First-principles data

CsCoFeO4 (P31c) | r2SCAN meta-GGA | volume: 18.1 Å^3/atom
cubic KGdPd<sub>6</sub>O<sub>8</sub> (Pm-3, no. 200) | r2SCAN meta-GGA (remark: the magnetic order is undecided) | net spin moment: 0.44 μ_B/atom
chalcopyrite CuInS2 (I-42d) | HSE06 hybrid DFT | computed minimum direct energy gap: 1.29 eV | density: 4.67 g/cc | energy relative to the most stable decomposition products: -80 meV atom⁻¹; vs experiment: band gap = 1.53 eV (chalcopyrite), density = 4.71 g/cm³ (chalcopyrite)
tetragonal MnZrN (P4/nmm, no. 129) | r2SCAN+rVV10 | volume: 12.8 Å^3/atom
tetragonal Ta<sub>4</sub>Nb<sub>2</sub>FeNi<sub>2</sub> (I4/mcm, no. 140) | r2SCAN meta-GGA | shear modulus: 67.9 GPa | modulus of elasticity in tension: 185 GPa
rhombohedral NaLu<sub>2</sub>PS<sub>2</sub> (R-3m, no. 166) | DD-r2SCANH with spin-orbit coupling | minimum direct energy gap less the fundamental gap with the dielectric-dependent hybrid DD-r²SCANH: 1.17 eV
orthorhombic NaCa<sub>2</sub>SbH<sub>2</sub> (Cmcm, no. 63) | r2SCAN meta-GGA | formation enthalpy: -0.76 eV/atom
orthorhombic Tb<sub>2</sub>PtAuZn<sub>2</sub> (Pmc2<sub>1</sub>, no. 26) | DFT (PBE) | K<sub>0</sub>: 93 GPa
hexagonal SrNi<sub>4</sub>Cu (P-6m2, no. 187) | r2SCAN meta-GGA | largest atomic magnetic moment: 0.58 μ_B | μ<sub>0M</sub>: 0.24 T | abs((N_↑ − N_↓)/(N_↑ + N_↓)) at E<sub>F</sub>: 64 % | energy by which FM order is favored over the best competing order: 29 meV per magnetic atom
RbVF6 (Fm-3m) | r2SCAN meta-GGA | net spin moment: 0.00 μ_B/atom
tetragonal LiPdBe (P4/nmm, no. 129) | r2SCAN meta-GGA | shear modulus: 30 GPa | modulus of elasticity in tension: 75 GPa
Ba5Co5O14 (C2) | r2SCAN+U | density: 6.06 g/cc
tetragonal CsTlTiO<sub>3</sub> (P4/nmm, no. 129) | HSEsol | volume: 17.9 Å^3/atom
orthorhombic PaTaN<sub>3</sub> (Cmcm, no. 63) | r2SCAN meta-GGA | energy relative to the most stable decomposition products: 0 meV atom⁻¹ | total DOS at the Fermi energy: 0.18 per eV per atom
rhombohedral CaReN<sub>3</sub> (R3c, no. 161) | r2SCAN meta-GGA | density: 7.33 g/cc | atomization energy per atom: 5.40 eV/atom
Cs2RbS4Ta (No. 19) | HSE06 hybrid DFT | volume: 36.0 Å^3/atom
trigonal Sr<sub>2</sub>CaP<sub>2</sub> (P-3m1, no. 164) | LAK | density: 3.00 g/cc | energy relative to the most stable decomposition products: 19 meV atom⁻¹
rhombohedral CsNdTe<sub>2</sub> (R-3m, no. 166) | r2SCAN+rVV10 (remark: 4f levels left out) | computed E<sub>gap</sub>: 1.51 eV
hexagonal TbLuCl<sub>6</sub> (P-6, no. 174) | HSE06 hybrid DFT (remark: 4f levels left out) | computed minimum direct energy gap: 5.26 eV
monoclinic Rb<sub>2</sub>CdI<sub>4</sub> (P2<sub>1</sub>/m, no. 11) | HSE06 hybrid DFT | computed minimum direct energy gap: 3.78 eV
rhombohedral Na<sub>3</sub>(CO<sub>3</sub>)F (R32, no. 155) | r2SCAN meta-GGA | formation enthalpy: -2.06 eV/atom
orthorhombic KAgNi<sub>2</sub>F<sub>6</sub> (Pmn2<sub>1</sub>, no. 31) | r2SCAN+U | largest atomic magnetic moment: 1.74 μ_B | μ<sub>0M</sub>: 0.00 T | energy by which FM order is favored over the best competing order: -61 meV per magnetic atom
stannite-type CoCu2S4Si | DFT (PBE) | formation enthalpy: -0.41 eV/atom
CaCu5-type SrCu<sub>5</sub> (P6/mmm, no. 191) | r2SCAN meta-GGA | density: 7.16 g/cc | energy relative to the most stable decomposition products: -6 meV atom⁻¹ | atomization energy per atom: 3.59 eV/atom | total DOS at the Fermi energy: 0.47 per eV per atom
rhombohedral AlVMo<sub>2</sub>O<sub>6</sub> (R32, no. 155) | r2SCAN+U | density: 5.74 g/cc | energy relative to the most stable decomposition products: 18 meV atom⁻¹
orthorhombic LaYO<sub>2</sub>I<sub>2</sub> (Pmma, no. 51) | HSE06+D3 | computed minimum direct energy gap: 4.53 eV | density: 6.00 g/cc | energy relative to the most stable decomposition products: 12 meV atom⁻¹
orthorhombic La<sub>2</sub>GaGe<sub>2</sub> (Immm, no. 71) | r2SCAN meta-GGA | net spin moment: 0.07 μ_B/atom
Ta2Co21B6 (Fm-3m) | r2SCAN meta-GGA (remark: the magnetic order is undecided) | net spin moment: 0.86 μ_B/atom
monoclinic La<sub>2</sub>CuTiO<sub>6</sub> (P2<sub>1</sub>/c, no. 14) | r2SCAN meta-GGA | largest atomic magnetic moment: 0.68 μ_B | μ<sub>0M</sub>: 0.00 T | energy by which FM order is favored over the best competing order: -5 meV per magnetic atom
rhombohedral AgMnO<sub>3</sub> (R-3, no. 148) | r2SCAN meta-GGA | largest atomic magnetic moment: 2.32 μ_B | μ<sub>0M</sub>: 0.42 T | abs((N_↑ − N_↓)/(N_↑ + N_↓)) at E<sub>F</sub>: 100 % | energy by which FM order is favored over the best competing order: 25 meV per magnetic atom
trigonal barium metatantalate (BaTa<sub>2</sub>O<sub>6</sub>) (P-31m, no. 162) | DFT (PBE) | density: 6.86 g/cc | energy relative to the most stable decomposition products: -55 meV atom⁻¹ | atomization energy per atom: 7.12 eV/atom; vs experiment: BaTa2O6 (hexagonal, P6/mmm): density = 7.65 g/cm³ (experimental density)
cubic CsTlPdF<sub>6</sub> (F-43m, no. 216) | HSE06 hybrid DFT | formation enthalpy: -1.93 eV/atom